Calculated properties

1. amorphous gallium-zinc oxide (1:2 Ga:Zn), Zn atom (bonded to 4 O at 1.97 to 2.14 Å), defect-free, melt-quenched sample 6: r2SCAN with semicore states (remark: such values missed their lab check; a learned potential made the glass) nuclear quadrupole coupling constant C_Q of ⁶⁷Zn 24.7 MHz
2. amorphous gallium-zinc oxide (1:5 Ga:Zn), Zn atom (bonded to 4 O; 3.79 Å from the defect) at interstitial H (charge -1; as H on metal; nearest metals Zn at 1.7 Å, Ga at 1.8 Å, Zn at 2.2 Å, Zn at 3.0 Å and Zn at 3.1 Å): HSE06 on r2SCAN geometries (remark: such values missed their lab check; a learned potential made the glass; usually not the lowest form at this charge) nuclear quadrupole coupling constant C_Q of ⁶⁷Zn -15.4 MHz
3. amorphous indium-zinc oxide (1:3 In:Zn), Zn atom (bonded to 4 O; 2.79 Å from the defect) at interstitial H (charge +1; as a hydroxyl; nearest metals Zn at 2.3 Å, Zn at 2.4 Å, Zn at 2.5 Å, Zn at 2.8 Å and In at 3.3 Å): LAK on r2SCAN geometries (remark: such values missed their lab check; a learned potential made the glass; includes a lasting rearrangement of the glass; the sign means little, as η is near 1) nuclear quadrupole coupling constant C_Q of ⁶⁷Zn 25.5 MHz
4. amorphous indium-zinc oxide (1:2 In:Zn), Zn atom (bonded to 4 O; 2.99 Å from the defect) at an O vacancy holding two H (charge +2; as one H on metal and a hydroxyl; the missing O was bonded to 2 In and 2 Zn; nearest metals In at 2.1 Å, Zn at 2.1 Å, Zn at 2.4 Å, In at 2.8 Å and Zn at 3.0 Å): r2SCAN (remark: such values missed their lab check; a learned potential made the glass) nuclear quadrupole coupling constant C_Q of ⁶⁷Zn 30.5 MHz, EFG asymmetry parameter η 0.76
5. amorphous indium-zinc oxide (1:5 In:Zn), Zn atom (bonded to 4 O; 3.70 Å from the defect) at an O vacancy holding two H (charge 0; as two H on metals; the missing O was bonded to 4 Zn; nearest metals Zn at 1.7 Å, Zn at 2.0 Å, Zn at 2.1 Å, Zn at 2.6 Å and In at 3.1 Å): r2SCAN (remark: such values missed their lab check; a learned potential made the glass) nuclear quadrupole coupling constant C_Q of ⁶⁷Zn 16.0 MHz, EFG asymmetry parameter η 0.74